Calculated properties

formula, space group, case, theory, ΔHf [eV/atom], measured
Os3As2P4, "Pmn2_1, #31", -, r²SCAN, -0.49, -
HfCs4Se4, "P-43m, #215", no spin, GGA-PBE, -1.27, -
RuCoO3, "R-3, #148", -, r2SCAN+U, -1.22, -
EuLaAs, "I4/mmm, #139", -, r²SCAN, -1.12, -
SiO2, P63/mmc, no spin, r2SCAN+U, -3.05, SiO2 (phase not stated): formation enthalpy -910.9 kJ/mol (298 K)
HfRuGe, P-62m, -, r²SCAN, -0.79, -
InMgLa6C2, "Pmc2_1, #26", -, r2SCAN+rVV10, -0.29, -
Mo3TeS3, R-3, -, r2SCAN+rVV10, -0.68, -
BiMnThN, "P4/nmm, #129", -, r2SCAN+rVV10, -1.14, -
KNaO, Fddd, -, r2SCANh, -1.19, -
ZnNi2Co2, "I4/mmm, #139", -, GGA-PBEsol, -0.08, -
Na4Mn3CdAs4, P-42m, -, r²SCAN, -0.61, -
simple cubic BiBaO3, -, -, GGA-PBE, -1.78, -
Li3CuS2, Ibam, -, r2SCAN+rVV10, -1.17, -
CsBiTe4, P4/nbm, -, r2SCAN+rVV10, -0.45, -
W4Na3O13, "I4/mmm, #139", no spin, r2SCAN+U, -2.20, -